Simulation summary

According to r2SCAN+rVV10, trigonal ordered Cd0.5Zn0.5Te (space group P3m1, No. 156) has a specific isochoric heat capacity cv at T = 298 K of 0.224 J/(g K).

At the r2SCAN and r2SCAN+rVV10 level, Sb8Se3S9 (space group P-1) shows an ion-clamped dielectric constant of 12.0, an ε_ion of 54.8, a refractive index of 3.47, a linear birefringence of 0.916, a sub-bandgap reflectance of 0.305 and an electronic polarizability volume of 95.3 Å³ per formula unit.

At the r²SCAN level, rhombohedral C3S (space group R3m, No. 160) (remark: signs depend on the cell's orientation) shows a r13 Pockels coefficient of 0.61 pm/V, a r51 Pockels coefficient of -0.53 pm/V, a r33 Pockels coefficient of 0.47 pm/V and a r22 Pockels coefficient of 0.27 pm/V.

According to HSE06 + SOC, electrons in Cs2Te5 (space group Cmcm) has a Seebeck coefficient at 900 K and a carrier concentration of 1e+18 cm⁻³ of -500 μV/K, a Seebeck coefficient at 900 K and a carrier concentration of 1e+19 cm⁻³ of -428 μV/K, a Seebeck coefficient at 900 K and a carrier concentration of 1e+20 cm⁻³ of -242 μV/K and a Seebeck coefficient at 900 K and a carrier concentration of 1e+21 cm⁻³ of -85 μV/K.

According to r²SCAN, Gd(OH)3 (space group P63/m) has an energy above hull (E_hull) of 0.0 meV atom⁻¹, a cohesive energy of 4.86 eV atom⁻¹ and a calculated density of 5.51 g/cm^3. In the lab, it shows a density of 5.56 g/cm³.

According to r2SCAN+rVV10, monoclinic SSiTe (space group P21/c, No. 14) (at T = 600 K) has a median phonon group velocity (heat-carrying modes, minimum-κ direction) of 1.2 km s⁻¹ and a median τ of heat-carrying phonons along the direction of lowest κ of 7.8 ps.

According to HSE06 + SOC, electrons in InS (space group P63/mmc) has a Seebeck coefficient at 900 K and a carrier concentration of 1e+18 cm⁻³ of -437 μV/K, a Seebeck coefficient at 900 K and a carrier concentration of 1e+19 cm⁻³ of -248 μV/K and a Seebeck coefficient at 900 K and a carrier concentration of 1e+20 cm⁻³ of -122 μV/K.

At the r²SCAN level, rhombohedral Cr2K2O8Sr (space group R-3m, No. 166) (remark: has imaginary modes) shows an ion-clamped dielectric constant of 3.05, a refractive index of 1.75, a linear birefringence of 0.076, a sub-bandgap reflectance of 0.074, an electronic polarizability volume of 18.8 Å³ per formula unit and a highest polar longitudinal optical phonon frequency of 1011 cm^-1.